First-principles data

formula  system  theory  remark  result
gaseous LaEt2(NH2)  name: amidodiethyllanthanum  G0W0@ωB97X-D3(BJ)//ωB97X-D3(BJ)  not checked against measurements  binding energy of occupied level 1 (counted from the highest, with levels of like energy grouped) 7.6 eV; binding energy of occupied level 2 (counted from the highest, with levels of like energy grouped) 7.7 eV; binding energy of occupied level 3 (counted from the highest, with levels of like energy grouped) 8.6 eV; binding energy of occupied level 4 (counted from the highest, with levels of like energy grouped) 11.0 eV; binding energy of occupied level 5 (counted from the highest, with levels of like energy grouped) 12.1 eV; binding energy of occupied level 6 (counted from the highest, with levels of like energy grouped) 12.7 eV
gaseous SnMe3(NHtBu)  name: (tert-butylamido)trimethyltin  G0W0@ωB97X-D3(BJ)//ωB97X-D3(BJ)  -  binding energy of occupied level 1 (counted from the highest, with levels of like energy grouped) 8.2 eV
gaseous FeCpCl(CO)  name: carbonylchloro(cyclopentadienyl)iron  G0W0@ωB97X-D3(BJ)//ωB97X-D3(BJ)  not checked against measurements; a ground state's spin is unsure  binding energy of occupied level 1 (counted from the highest, with levels of like energy grouped) 8.2 eV; binding energy of occupied level 2 (counted from the highest, with levels of like energy grouped) 8.3 eV; binding energy of occupied level 3 (counted from the highest, with levels of like energy grouped) 8.7 eV; binding energy of occupied level 4 (counted from the highest, with levels of like energy grouped) 9.2 eV; binding energy of occupied level 5 (counted from the highest, with levels of like energy grouped) 9.9 eV; binding energy of occupied level 6 (counted from the highest, with levels of like energy grouped) 9.9 eV
gaseous SH  name: sulfanyl radical  G0W0@ωB97X-D3(BJ)//ωB97X-D3(BJ)  not checked against measurements  binding energy of occupied level 1 (counted from the highest, with levels of like energy grouped) 10.3 eV; binding energy of occupied level 2 (counted from the highest, with levels of like energy grouped) 10.8 eV; binding energy of occupied level 3 (counted from the highest, with levels of like energy grouped) 12.2 eV; binding energy of occupied level 4 (counted from the highest, with levels of like energy grouped) 14.3 eV; binding energy of occupied level 5 (counted from the highest, with levels of like energy grouped) 14.8 eV; binding energy of occupied level 6 (counted from the highest, with levels of like energy grouped) 22.3 eV
gaseous HfCl3(OiPr)  name: trichloro(isopropoxo)hafnium  G0W0@ωB97X-D3(BJ)//ωB97X-D3(BJ)  not checked against measurements  binding energy of occupied level 1 (counted from the highest, with levels of like energy grouped) 11.4 eV; binding energy of occupied level 2 (counted from the highest, with levels of like energy grouped) 11.7 eV; binding energy of occupied level 3 (counted from the highest, with levels of like energy grouped) 12.1 eV; binding energy of occupied level 4 (counted from the highest, with levels of like energy grouped) 12.3 eV; binding energy of occupied level 5 (counted from the highest, with levels of like energy grouped) 12.6 eV; binding energy of occupied level 6 (counted from the highest, with levels of like energy grouped) 13.0 eV
gaseous SnF4(C2H4)  name: (ethylene)tetrafluorotin  G0W0@ωB97X-D3(BJ)//ωB97X-D3(BJ)  -  binding energy of occupied level 1 (counted from the highest, with levels of like energy grouped) 12.1 eV
gaseous TaOBr2  name: dibromooxotantalum  G0W0@ωB97X-D3(BJ)//ωB97X-D3(BJ)  not checked against measurements  binding energy of occupied level 1 (counted from the highest, with levels of like energy grouped) 9.0 eV; binding energy of occupied level 2 (counted from the highest, with levels of like energy grouped) 11.3 eV; binding energy of occupied level 3 (counted from the highest, with levels of like energy grouped) 11.6 eV; binding energy of occupied level 4 (counted from the highest, with levels of like energy grouped) 11.7 eV; binding energy of occupied level 5 (counted from the highest, with levels of like energy grouped) 11.9 eV; binding energy of occupied level 6 (counted from the highest, with levels of like energy grouped) 12.0 eV
gaseous SbOBr  name: bromooxoantimony  G0W0@ωB97X-D3(BJ)//ωB97X-D3(BJ)  -  binding energy of occupied level 1 (counted from the highest, with levels of like energy grouped) 10.2 eV